First-principles data

compound  method  result
CH2CH adsorbed on Al/Cu-terminated θ-CuAl2(101)  rev-vdW-DF2  minimum adsorbate–surface C–Al distance 1.97 Å; minimum adsorbate–surface C–Cu distance 2.18 Å; length of the longest C-H bond within the adsorbed species 1.10 Å; intra-adsorbate C–C bond length 1.38 Å
CH3N(CH2)CH2CH2N adsorbed on Al-terminated Ni2Al3(10-11)  rev-vdW-DF2  minimum adsorbate–surface C–Al distance 2.06 Å; minimum adsorbate–surface N–Al distance 2.01 Å; length of the longest C-N bond within the adsorbed species 1.53 Å; intra-adsorbate C–C bond length 1.52 Å